Calculated properties

Calculations on Ti5TaCo4 (P4/mmm) with DFT-r2SCAN yield a bare Drude plasma energy of 3.71 eV, a minimum principal-axis bare plasma energy ħω_p,min of 2.77 eV, a first (lowest) plasmon energy of 16.75 eV, a solar absorptance of an opaque sample of 45 %, a light transmittance τv of a 10 nm layer of 21 % and a spectral width of the hyperbolic regime of 0.00 eV. Calculations on YMgCu4 (F-43m) with DFT-r2SCAN yield a V/N of 15.3 Å3/atom. With r²SCAN+rVV10, we obtain for C16H30Cl4N4O2U (P-1) an average Bader volume of N of 11.3 Å^3, an average Bader volume of H of 6.4 Å^3, an average Bader volume of U of 16.0 Å^3, an average Bader volume of C of 9.5 Å^3, an average Bader volume of O of 16.9 Å^3 and an average Bader volume of Cl of 32.6 Å^3. Calculations on K3NbF8 (P6_3mc) with DFT-r2SCAN yield an E_f of -3.32 eV/atom. With r²SCAN+rVV10, we obtain for CaLaBr4 (C2/c) a real relative permittivity (n² − k²) at 633 nm of 3.2 and an ε″(633 nm) of 2.8. Calculations on PbAl(OH)2F3 (P-1) with r²SCAN+rVV10 yield a hydrostatic pressure coefficient of the energy gap of 37.0 meV/GPa, a calculated volume deformation potential of the band gap aV of -1.98 eV, a calculated aV (lowest direct gap) of -1.04 eV and a bulk modulus −V(∂P/∂V) of 53.5 GPa. With DFT-HSE06, we obtain for Rb3UPu3S8 (R-3m) a calculated direct band gap of 2.22 eV. With r²SCAN+rVV10, we obtain for C14H10N2O4PtS4 (P-1) a Pugh's ratio B/G of 2.33, a compressional wave velocity of 3.88 km/s, a transverse speed of sound of 2.03 km/s, a mean acoustic wave velocity of 2.27 km/s, a Debye temperature of 301 K and a κph,min of 0.88 W/(m K). Calculations on Ba6RhO2 (P-1) with r²SCAN+rVV10 yield an E_f of -1.26 eV/atom. With r²SCAN+U, we obtain for LiPuBr5 (C2/c) an energy above hull (E_hull) of 55 meV/atom and a theoretical density of 4.27 g/cm³. Calculations on Zr3GeTe3 (I4_132) with r²SCAN+rVV10 yield an average Bader volume of Zr of 15.3 Å^3, an average Bader volume of Ge of 26.9 Å^3 and an average Bader volume of Te of 35.6 Å^3. With DFT-r2SCAN, we obtain for Pd8Zn2In (C2/m) a Drude plasma energy ħΩ_p of 4.43 eV, a √⟨v_F²⟩ of 6.02 ×10⁵ m/s, a resistivity–mean free path product (ρλ) of 16.6 ×10⁻¹⁶ Ω m², a smallest intraband plasma frequency of 3.55 eV, a max. plasma freq. of 5.02 eV and a product of bulk resistivity and mean free path (ρ0λ) along the optimal axis of 13.7 ×10⁻¹⁶ Ω m². Calculations on Ba2AlGe2 (C2/m) with DFT-r2SCAN yield an elastic modulus c46 of 1.7 GPa. With r²SCAN + spin-orbit coupling, we obtain for LaMg2ZnP3 (P63/mmc) a valence-band spin-splitting energy of 0.00 meV, a k-linear spin-splitting coefficient of the valence band of 0.00 eV Å, a conduction-electron spin splitting of 0.00 meV and a conduction-band spin-splitting coefficient α of 0.00 eV Å. Calculations on Sc2RhZn16 (R3m) with DFT-r2SCAN yield a nearest-neighbour Zn–Zn distance of 2.49 Å, a minimum rhodium–zinc bond distance d_min of 2.60 Å, a minimum scandium–rhodium bond distance d_min of 2.86 Å and a minimum scandium–zinc bond distance d_min of 2.99 Å. With r²SCAN shifted to the HSE06 gap, we obtain for RbCoNbSe3 (P21/m) a n(0) of 3.10, an electronic dielectric constant of 9.59, a real refractive index (589 nm) of 3.24, an optical anisotropy Δn in the long-wavelength limit of 0.912, a Δn at 589 nm of 1.240 and a direct absorption onset at α = 1 μm⁻¹ of 1.22 eV. Calculations on NbFeGa (Imma) with DFT-r2SCAN yield an average interband dielectric loss factor ε″ over the 800–2500 nm band of 39. With DFT-r2SCAN, we obtain for Y2Cu (Pnma) a spectral width of the hyperbolic regime of 0.00 eV and an average interband dielectric loss factor ε″ over the 800–2500 nm band of 30. Calculations on La3CoGa10 (Pmmm) with DFT-r2SCAN yield an intensity reflection coefficient at 450 nm of 53 %, an intensity reflection coefficient at 550 nm of 54 %, an intensity reflection coefficient at 633 nm of 53 % and an intensity reflection coefficient at 650 nm of 53 %. Calculations on Ce4C2I2Br3 (C2/m) with r²SCAN+rVV10 yield a Fermi-level DOS including spin-orbit effects of 0.16 per eV per atom. Calculations on Hg(NO3)I (mercury(II) iodide nitrate) (Pnma) with r²SCAN+rVV10 shifted to the HSE06 gap yield a real part of the refractive index for E ∥ a at 589 nm of 2.11, a refractive index nb at 589 nm of 1.94 and a refractive index nc at 589 nm of 2.10. Calculations on Zr5N2 (C2/c) with DFT-r2SCAN yield an average interband dielectric loss factor ε″ over the 800–2500 nm band of 38. Calculations on ScPd3In2 (P4/mmm) with DFT-r2SCAN yield a size of the In NMR quadrupolar coupling CQ of 70.3 MHz and a max. NQR freq. (In) of 11.7 MHz. With r²SCAN+U+rVV10, we obtain for Cd2FeI6 (C2/m) a calculated direct band gap of 2.44 eV and a calculated band gap in the presence of spin-orbit coupling of 2.10 eV.